Computed values

* PbMoO4 (space group Cmcm): r²SCAN net moment 0.0 μB per atom
* ZnCa (space group Pm-3m): PBE net moment 0.0 μB per atom
* Ga2K2As2O7 (space group Imm2): r2SCAN+rVV10 net moment 0.0 μB per atom
* BiK (space group P4/mmm): vdW-DF-cx net moment 0.0 μB per atom
* MgNi4Be3 (space group P4/mmm): r²SCAN net moment 0.0 μB per atom
* TaRaN2 (space group P4/nmm): r2SCAN+rVV10 net moment 0.0 μB per atom
* GaInS (space group P-3m1): r2SCAN+rVV10 net moment 0.0 μB per atom
* WSnO4 (space group Pnna): r2SCAN+rVV10 net moment 0.0 μB per atom
* Pt3TlP (space group P4mm): PBEsol net moment 0.0 μB per atom
* MnBa2S3 (space group Pnma): r2SCAN+rVV10 net moment 0.0 μB per atom
* Pd3InBiSe2 (space group R-3m): r²SCAN net moment 0.0 μB per atom
* NH4In2I3 (space group P3m1): rev-vdW-DF2 net moment 0.0 μB per atom
* tetragonal Mo5Si3 (space group I4/mcm): r²SCAN net moment 0.0 μB per atom
* SnTl2O2 (space group R-3m): rev-vdW-DF2 net moment 0.0 μB per atom
* Pt5NiZr2 (space group P4/mmm): r²SCAN net moment 0.0 μB per atom
* PdH (space group Pm-3m): r²SCAN net moment 0.0 μB per atom
* InGeHSe4 (space group P2): r2SCAN+rVV10 net moment 0.0 μB per atom
* Ga2LiGe2 (space group P3m1): r2SCAN+rVV10 net moment 0.0 μB per atom
* PbAgNa2 (space group F-43m): PBEsol net moment 0.0 μB per atom
* Sn3KSbTe5 (space group R3m): r²SCAN net moment 0.0 μB per atom
* In4MgNa2 (space group I4/mmm): r²SCAN net moment 0.0 μB per atom
* Ti2HoKO6 (space group C2/m): r²SCAN (remark: 4f moments left out) net moment 0.0 μB per atom
* BiLiS2 (space group P-3m1): r2SCAN+D4 net moment 0.0 μB per atom
* NbSCl (space group R3m): r2SCAN+rVV10 net moment 0.0 μB per atom
* Na11Si6As5Te22 (space group C2): r2SCAN+rVV10 net moment 0.0 μB per atom
* BaSiB2O6 (space group P1): r²SCAN net moment 0.0 μB per atom
* AgLuSeS (space group I41md): r²SCAN net moment 0.0 μB per atom
* RhYB4 (space group Cmmm): r²SCAN net moment 0.0 μB per atom
* rutile SnO2 (space group P42/mnm): r2SCAN+rVV10 net moment 0.0 μB per atom
* ScGeB (space group Cmcm): r²SCAN net moment 0.0 μB per atom
* Tl2BaH2 (space group P-3m1): r²SCAN net moment 0.0 μB per atom
* Th2ReTc3 (space group P63/mmc): r²SCAN net moment 0.0 μB per atom